Calculated properties

1. diamond cubic Si (Fd-3m), substitutional Pt, energetically preferred configuration in each charge state: HSE06 (remark: the spin is unsure; a charge isn't stable at this strain) strain-induced change in formation energy of the defect in charge state -1 with the Fermi level at the valence band maximum, most favourable orientation, (001) biaxial strain of -2% -359 meV